1. LiMoO₆P (space group P2₁/c, no. 14): r²SCAN (remark: without LO-TO splitting) top optical phonon 1141 cm-1
2. IrNdGe (space group Pnma, no. 62): r²SCAN resistivity at 300 K (a) 58 μΩ cm, resistivity at 300 K (b) 44 μΩ cm, resistivity at 300 K (c) 71 μΩ cm
3. SrSb₂F₁₂ (space group P1̄, no. 2): r²SCAN+rVV10 volume 13.1 Å³/atom
4. InI (space group Cmcm, no. 63): HSE06 + spin-orbit coupling undoped conductivity over relaxation time (900 K) 0.0013 ×10¹⁸ per Ω m s
5. Al₂BaSi₂ (space group Pnma, no. 62): HSE06 + spin-orbit coupling undoped Seebeck coefficient with scattering by density of states (300 K) -21 μV/K, undoped Seebeck coefficient with scattering by density of states (600 K) -33 μV/K, undoped Seebeck coefficient with scattering by density of states (900 K) -40 μV/K
6. WCrO₃ (space group P2₁/c, no. 14): r²SCAN+U rms displacement along one axis at 0 K (Cr) 0.037 Å, rms displacement along one axis at 0 K (W) 0.027 Å, rms displacement along one axis at 0 K (O) 0.053 Å
7. tetragonal SnF₂: r²SCAN electronic permittivity 3.23, ionic permittivity 10.2, refractive index 1.80, birefringence 0.013, reflectance below the gap 0.081, electronic polarisability 5.59 Å³ per formula unit
8. PON (space group Cc, no. 9), hole-type charge carriers: HSE06 + spin-orbit coupling Seebeck coefficient at 300 K (doping 1e+18 per cm³) 572 μV/K, Seebeck coefficient at 300 K (doping 1e+19 per cm³) 375 μV/K, Seebeck coefficient at 300 K (doping 1e+20 per cm³) 190 μV/K, Seebeck coefficient at 300 K (doping 1e+21 per cm³) 83 μV/K
9. Ga₃LaCaOS₆ (space group P2₁, no. 4): r²SCAN electron Frohlich coupling 1.64, electron polaron binding 63 meV, electron polaron mass 0.87 m_e, mean longitudinal polar phonon 38 meV
10. InF (space group P4/nmm, no. 129), hole-type charge carriers: r²SCAN + spin-orbit coupling (remark: The undoped crystal's own electrons and holes change the coefficient by 10 μV/K or more up to 10²¹ per cm³ at 300 K, up to 10²¹ at 600 K and up to 10²¹ at 900 K, and the second set's often at heavier doping and lower temperature too. Those values, of which some even have their sign reversed, hang on the overlap, and on giving electrons and holes the same relaxation time. r2SCAN can close a real gap. HSE06 gives these bands no gap) Seebeck coefficient at 300 K (doping 1e+18 per cm³) -7 μV/K, Seebeck coefficient at 300 K (doping 1e+19 per cm³) -7 μV/K, Seebeck coefficient at 300 K (doping 1e+20 per cm³) -7 μV/K, Seebeck coefficient at 300 K (doping 1e+21 per cm³) -3 μV/K
11. Tb2SnS5 (space group Pbam): r²SCAN isochoric specific heat at 298 K 0.307 J/(g K)
12. SnSiP₃ (space group Pnma, no. 62): HSE06 + spin-orbit coupling undoped Seebeck coefficient with scattering by density of states (300 K) -9 μV/K, undoped Seebeck coefficient with scattering by density of states (600 K) -10 μV/K, undoped Seebeck coefficient with scattering by density of states (900 K) -10 μV/K